r2SCAN run on Al7P5Sb2 [R3m, no. 160] finished: density = 3.046 g/cm³, mean distance to the nearest neighbour = 2.408 Å, lattice constant a = 4.008 Å, lattice constant c = 69.05 Å, mean distance from the Al site to its 4 nearest neighbours = 2.462 Å
GAM run on Mg3NBi [Pm-3m], at 15 GPa finished: volume = 15 Å³/atom
r2SCAN+rVV10 run on InGaAs2 [Cm], +1.5% biaxial strain in the (001) plane, other dimensions held finished: energy relative to the unstrained cell = 5.188 meV/atom, mean in-plane stress, positive in tension = 2.123 GPa
PBEsol run on CdMgSTe [R3m, no. 160] finished: calculated smallest direct gap = 0.759 eV
PET-OMAD-S (machine-learned potential) run on SnSi3Ge4 [P-43m] finished: highest zone-centre vibration of the computed cell = 378.3 cm⁻¹, energy of mixing from SiGe and SnGe in the F-43m structure = 33.86 meV/atom
HSE06+D3(BJ) run on In4SeS3 [Cm], -1% biaxial strain in the (100) plane finished: volume = 26 Å³/atom
PET-OMat-S (machine-learned potential) run on Al3Ga3P2Sb4 [P3m1, no. 156], +1.5% uniaxial deformation along [11-20] (remark: without LO-TO splitting) finished: top optical phonon = 404 cm-1
PBEsol run on B2 RhGa [Pm-3m] finished: phonon-limited resistivity at 300 K = 12 μΩ cm
r2SCAN run on stannite Cu2HgGeTe4 [I-42m] finished: volume = 29 Å³/atom
PBEsol run on SnCaO2S [P4mm, no. 99] finished: mean electron mass = 0.16 m_e
PBEsol run on Ag-Cu-Zn compound AgCuZn2 [P6_3/mmc, no. 194] finished: bulk modulus = 108 GPa
LDA run on YScSi2 (yttrium scandium silicide) [Amm2, no. 38] finished: volume = 19 Å³/atom
PBEsol run on RbKH2I4 [I422, no. 97] finished: calculated band gap = 3.8 eV
r2SCAN+D3(BJ) run on Ga2Tl2STe3 [P3m1, no. 156] finished: lowest optical phonon at the zone centre (negative if imaginary) = 15.48 cm⁻¹
HSE06 run on SrCuGe [P63/mmc], +1.6% biaxial strain in the (11-20) plane finished: calculated band gap = 0.0 eV
SOGGA run on Ba2ScTaO6 (barium scandium tantalum oxide) [P4/mmm, no. 123] finished: energy of formation = -3.2 eV/atom
PET-OMat-S (machine-learned potential) run on FeCo3Ni2Zn2N2 [Fmmm] finished: shear modulus (Hill average) = 82.60 GPa, Young's modulus (Hill average) = 211.4 GPa, highest zone-centre vibration of the computed cell = 688.5 cm⁻¹, Poisson's ratio (Hill average) = 0.280, longitudinal speed of sound in a polycrystal = 5.824 km/s, transverse speed of sound in a polycrystal = 3.221 km/s
GW (G0W0@PBE) run on γ-CuI [F-43m, no. 216] finished: calculated band gap = 2.2 eV; vs experiment: band gap = 3.1 eV (γ, direct)
LDA run on In4BNP4 [Cm, no. 8] finished: calculated band gap = 0.0 eV
HSE06 run on CaMnRhP2 (calcium manganese rhodium phosphide) [I-4m2, no. 119], -1% uniaxial deformation along [100] finished: lowest optical phonon at the zone centre (negative if imaginary) = 181.7 cm⁻¹
PBEsol run on Cd4K2RbCsAs4 [C2/m, no. 12] finished: density = 4.662 g/cm³, mean distance to the nearest neighbour = 2.964 Å, lattice constant a = 22.45 Å, lattice constant b = 4.530 Å, lattice constant c = 7.809 Å, β of the conventional cell = 110.2 °
HSE06 run on AlAsO4 [I-4, no. 82] finished: lattice constant a = 5.161 Å, lattice constant c = 7.604 Å, density = 2.720 g/cm³, longest distance from O to its first shell of neighbours = 1.745 Å; vs experiment: AlAsO4 (alarsite, P3121): density = 3.32 g/cm³
r2SCAN+rVV10 run on Ti4S5Se3 [Pm], on the lattice of Zr4S5Se3 finished: lowest optical phonon at the zone centre (negative if imaginary) = -68.68 cm⁻¹
MACE-MPA-0 (machine-learned potential) run on Sr6AlFeO2 (strontium aluminum iron oxide) [Fm-3m, no. 225], -1.5% uniaxial deformation along [111] (remark: without LO-TO splitting) finished: top optical phonon = 257 cm-1